## low-cristobalite SiO₂(101) (single-silanol coverage: 4.9 nm⁻²), band of the umbrella of CH3 bonded to O (3 modes per cell) at the reacting site after the step O-H* + Si(nPr)(OMe)3 → O-Si(OMe)3* + C3H8, lateral cell size 1.6 nm²
rev-vdW-DF2 results
remark: not checked against measurements; the product may have lower forms
IR band intensity per simulation cell (electric field along the surface normal): 2.2 km/mol